{"compound": "cubic ordered Na₀.₇₅Li₀.₂₅Cl", "space_group": "Pm3̄m, no. 221", "method": "DFT (PBEsol)", "remark": "doubtful: the cell and its end members may not have kept one structure", "energy of mixing from LiCl and NaCl in the Fm-3m structure [meV/atom]": 26.74}